Computed values

- Sc7Ni2Te2 in Imm2: DFT (r2SCAN) E_f -0.69 eV/atom
- Ag2CdSiSe2S2 in C2: vdW-DF-cx E_f -0.36 eV/atom